Computed values

r2SCAN ΔSCF gives an O atom (neighbours Ga at 1.84 Å (which has 3 O), Zn at 1.87 Å (4 O), Zn at 1.92 Å (4 O); 2.97 Å from the defect) at an O vacancy holding one H (charge -1; as H on metal; the missing O was bonded to 1 Ga and 3 Zn; nearest metals Ga at 1.7 Å, Zn at 1.8 Å, Zn at 2.1 Å, Ga at 3.7 Å and In at 3.7 Å) in low-density amorphous InGaZnO$_4$ (4.75 g/cm³) (remark: not checked against measurements; a learned potential made the glass; it may ionize in a larger cell; metals trap two of the electrons, and in HSE06 such forms are almost never as stable as charge +1; without the cell's charged background, about 0.2 eV higher per unit of positive charge) an O 1s core-level binding energy shift relative to the O average in the defect-free film of -0.85 eV.